DFT-r2SCAN gives hcp Al (P63/mmc) (uniaxial strain ε = -1.6% along [0001]) a lowest optical-branch frequency at the BZ center (negative for an imaginary mode) of 172.2 1/cm. DFT (LDA) gives half-Heusler HfRhBi an elastic stiffness constant C44 of 57.42 GPa, a Hill-averaged Poisson ratio of 0.328, a longitudinal acoustic velocity (polycrystalline average) of 4.184 km/s, a polycrystalline shear wave velocity of 2.117 km/s and an elastic-constant Debye temperature T_D of 256.7 K. DFT (LDA) predicts that NiGe (P63/mmc) has a near-Fermi-level density of states (DOS, window half-width ≈ 0.2 eV) of 0.487 states/eV per atom and a Fermi velocity averaged over the Fermi surface of 6.771 10⁵ m/s. DFT-PBEsol predicts that LiNbO3-type ZnTiO3 (R3c) (-3% biaxial strain in the (0001) plane) (remark: without LO-TO splitting) has a top zone-centre optical mode of 800 1/cm.